compound	space group	case	functional	remark	result
non-crystalline Al2O3 with 7.2 surface OH per nm²	-	reaction O-H* + ZnEt2 → O-ZnEt* + C2H6 (first ligand exchange), 1.11 nm² cell	r²SCAN+rVV10	not checked against measurements; one patch of a glass that a learned potential made	reactant adsorption energy (negative if bound) -1.11 eV; reaction energy after desorption of the gaseous product, relative to the separated reactants -2.03 eV; E_rxn at the most stable site found (separated products vs. separated reactants) -2.13 eV; pre-desorption reaction energy, from separated reactants to adsorbed products -2.38 eV; desorption energy of the volatile product 0.35 eV
CuAl2	#140	vacancy-mediated Pt diffusion, starting from Pt on Al's site and a vacancy of Al, whose lowest pair has Pt moved to Cu's site	DFT-r2SCAN	-	Q_Bader(Pt), lowest-energy state -3.17 e; Pt magnetic moment in the lowest-energy configuration 0 μ_B; relaxation volume Ω_rel of the lowest-energy state -2.3 Å3; minimum Pt-Cu distance in the ground state 2.46 angstrom; minimum Pt-Al distance in the ground state 2.53 angstrom
HfC	#225	vacancy-mediated Re diffusion, on Hf's site, paired with a vacancy of Hf, rich limits set by the pure elements or spontaneous vacancies, ignoring other compounds	DFT-r2SCAN	this method missed its lab check; a lower path may be missing; diffusion in real samples may be far faster	diffusion activation energy at the equilibrium vacancy concentration under Hf-rich conditions 12.61 eV; diffusion activation energy at the equilibrium vacancy concentration under C-rich conditions 11.17 eV
OH-terminated α-cristobalite SiO2(101) with 4.9 OH nm⁻² as single silanols	-	reaction O-H* + BEt3 → O-BEt2* + C2H6 (first ligand exchange), 1.63 nm² cell	r²SCAN+rVV10	-	B–O interatomic distance for the new bond in the product structure 1.38 angstrom
gas-phase dissociation YH(tBu)2 → Y(tBu)2 + H	-	-	r²SCAN-D4//ωB97X-D3(BJ)	not checked against measurements	bond cleavage energy at 0 K 2.93 eV
amorphous In-Ga-Zn oxide (In:Ga:Zn = 2:3:1)	-	H atom (neighbours Ga at 1.55 Å (which has 3 O), In at 2.03 Å (5 O); nearest O at 2.52 and 2.58 Å; H at 2.03 Å) at an O vacancy holding two H (charge 0; as two H on metals; the missing O was bonded to 1 In, 2 Ga and 1 Zn; nearest metals Ga at 2.0 Å, Ga at 2.2 Å, In at 2.3 Å, Zn at 2.8 Å and Ga at 3.4 Å)	LAK on r²SCAN geometries	such values missed their lab check, which had only other elements; a learned potential made the glass	²H QCC (C_Q) 0.092 MHz; EFG asymmetry parameter η 0.20
Ti2AlC	#194	F bound to the Al vacancy, F next to 3 Ti, including the vacancy's formation, F taken from HF with release of H2, removed Al referred to the pure element	PBEsol on rescaled r²SCAN geometries	not checked against measurements	E_sol (no ZPE) 1.15 eV; E_sol incl. r2SCAN ZPE 1.09 eV
the transition state of the gas-phase ligand exchange Mo(CH2CHCH2)Cp(CO)2 + AlI3 → MoCpI(CO)2 + Al(CH2CHCH2)I2	-	singlet path, step 1 of 2	ωB97X-D3(BJ)	-	Mo–C distance (bond broken in the reaction) 2.22 angstrom; Mayer bond order (MBO) of the Mo–C bond cleaved during the reaction 1.39; Al–I distance (bond broken in the reaction) 2.54 angstrom; Mayer bond order (MBO) of the Al–I bond cleaved during the reaction 0.86; Mo–I distance (bond formed in the reaction) 3.62 angstrom; Mo-I MBO (bond formed on reaction) 0.21